DFT results

| Compound | Symmetry | Functional | Electronic density of states at the Fermi level N(EF) [per eV per atom] |
|---|---|---|---|
| CaPd6Bi | P4/mmm, #123 | r2SCAN | 0.25 |
| Y3Ga12Al | P4/mmm, #123 | r2SCAN | 0.33 |
| La3Pt2Sn3 | Cmcm, #63 | r2SCAN | 0.33 |
| ReGa5 | Cmce | r2SCAN | 0.22 |
| Mg3Ag6Ga2 | C2/m, #12 | r2SCAN | 0.24 |
| Cu3AsSeS3 | Cm, #8 | r2SCAN | 0.087 |
| Ba3Pt2In | P21/c | r2SCAN | 0.57 |
| Y2PdCuGa4 | Amm2, #38 | r2SCAN | 0.26 |
| V5MoMn4 | P4/mmm | r2SCAN | 0.43 |
| NiGeSe | Pca2_1, #29 | r2SCAN | 0.049 |
| Cr2NiPd9 | P4/mmm | r2SCAN | 1.45 |
| YCuZnAl | F-43m | r2SCAN | 0.25 |
| CrFe2GaC | P4/mmm, #123 | r2SCAN | 0.58 |
| Pt5Ge | C2/m, #12 | r2SCAN | 0.66 |
| Rh2ZnGe | Fm-3m, #225 | r2SCAN | 0.35 |
| YNi4Sn | F-43m, #216 | r2SCAN | 0.82 |
| MnFe6Ge | P-6m2, #187 | r2SCAN | 0.52 |
| LaFeC | Fmmm, #69 | r2SCAN+rVV10 | 0.34 |
| TaMo5 | Cmmm, #65 | r2SCAN | 0.46 |
| Ca10Bi3Sb3 | P-62m, #189 | r2SCAN+rVV10 | 0.096 |
| Zr3Cu5Al6 | Pmmn, #59 | r2SCAN | 0.54 |
| Rh4GeSb3 | Pm | r2SCAN | 0.38 |
| SrP5 | Pnma, #62 | r2SCAN | 0.078 |
| Ca2Pt4Zn3Ga | P-4m2, #115 | r2SCAN | 0.33 |
| FeNiZn2 | P4/mmm, #123 | r2SCAN | 0.41 |
| MgPd7Pt4 | P-1, #2 | r2SCAN | 1.49 |
| GdNi2SiH | Cmcm, #63 | r2SCAN | 0.31 |
| BaCu6Te6Se | P2 | r2SCAN | 0.027 |
| ZrCuB | Cmcm, #63 | r2SCAN | 0.27 |
| ScZr2Cu3 | Cmmm, #65 | r2SCAN | 0.71 |
| KBaPb4 | F-43m, #216 | r2SCAN | 0.58 |
| PdPtZn | Cmmm, #65 | r2SCAN | 0.41 |